EtCOOH adsorbed on Si(111), with one H on each top Si atom, non-dissociative adsorption, θ = 0.87 nm⁻²
functional: HSE06-D3//r²SCAN+rVV10
remark: not checked against measurements
Ead (negative values indicate attraction to the surface): -0.31 eV

SiH3N(CH3)2/NiSi(111) (Ni/Si termination, acac precoverage 1.9 × 10¹⁴ cm⁻²), 1.54 nm² cell, acac: acetylacetonate
functional: r²SCAN+rVV10//rev-vdW-DF2
remark: the same calculation in rev-vdW-DF2 missed its lab check on clean surfaces; an adsorbed state may be short-lived
adsorption energy, with more negative values meaning stronger binding: -0.54 eV

AlCl3(ads) on (Al,Sc)-terminated Al3Sc(111) (Sc precoverage = 10.3 atoms/nm²), in-plane cell area 1.16 nm²
functional: optB88-vdW//rev-vdW-DF2
remark: the same calculation in rev-vdW-DF2 missed its lab check on clean surfaces; the program warned about an electronic state; an adsorbed state may be short-lived; it may split as it lands
adsorption energy, with more negative values meaning stronger binding: -4.24 eV
ΔE_ads relative to the clean surface (positive = weaker adsorption): -2.40 eV

SiH3CH3 on Si-terminated NbSi2(10-12) with 16.3 F atoms per nm² preadsorbed, in-plane cell area 1.53 nm²
functional: RPBE//rev-vdW-DF2
remark: the same calculation in rev-vdW-DF2 missed its lab check on clean surfaces; the surface itself rearranges; it may split as it lands; the layer has a lower arrangement that the search missed; may include a further rebuilding of the surface
adsorption energy, with more negative values meaning stronger binding: 0.19 eV

ZrCl4 adsorbed on 4H-SiC(000-1), with one H on each top C atom, coverage 1.02 per nm², intact
functional: rev-vdW-DF2//r²SCAN+rVV10
remark: not checked against measurements
Ead (negative values indicate attraction to the surface): -0.37 eV

RuF5 on Al-terminated RuAl(100) with 11.2 F atoms per nm² preadsorbed, in-plane cell area 1.07 nm²
functional: rev-vdW-DF2
remark: this method missed its lab check on clean surfaces; the surface itself rearranges; the layer rearranges into a higher form than its reference, and a lower one may exist
adsorption energy, with more negative values meaning stronger binding: -5.14 eV

C2H6 on hydroxylated wurtzite ZnO(0001) (5.6 bridging OH/nm²), non-dissociative adsorption, θ = 0.92 nm⁻²
functional: r²SCAN+rVV10
remark: not checked against measurements; the slab has an unscreened polarization field
Ead (negative values indicate attraction to the surface): -0.35 eV

O3 adsorbed on Ir(111) already carrying 7.8 Cl adatoms per square nanometre, in-plane cell area 1.03 nm²
functional: optB88-vdW//rev-vdW-DF2
remark: the same calculation in rev-vdW-DF2 missed its lab check on clean surfaces; an adsorbed state may be short-lived; only a state on top of the layer, and a chemisorbed one may have been missed; it may split as it lands; the search may have missed a lower arrangement of the layer
adsorption energy, with more negative values meaning stronger binding: -0.31 eV

H2O(ads) on Ru(0001) (1.9 CH3C5H4/nm² preadsorbed), in-plane cell area 1.59 nm²
functional: r²SCAN+rVV10//rev-vdW-DF2
remark: the same calculation in rev-vdW-DF2 missed its lab check on clean surfaces
adsorption energy, with more negative values meaning stronger binding: -0.65 eV

NF3 adsorbed on low-cristobalite SiO2(101) with a surface F density of 4.9 nm⁻², non-dissociative adsorption, θ = 0.61 nm⁻²
functional: RPBE-D3//r²SCAN+rVV10
remark: not checked against measurements
Ead (negative values indicate attraction to the surface): -0.09 eV

Co(tmeda)Cl2 adsorbed on Co/Si-terminated CoSi2(110), tmeda: tetramethylethylenediamine
functional: rev-vdW-DF2
remark: this method missed its lab check; some starts fell apart, so it may be short-lived
adsorption energy, with more negative values meaning stronger binding: -2.45 eV
reaction energy of formation from solid cobalt and the gases CH4, NH3, HCl and H2: 2.70 eV

CO* on bixbyite In2O3(111) fluorinated to 10.1 F per nm², non-dissociative adsorption, θ = 0.56 nm⁻²
functional: HSE06-D3//r²SCAN+rVV10
remark: not checked against measurements; one of several forms of this termination
Ead (negative values indicate attraction to the surface): -0.54 eV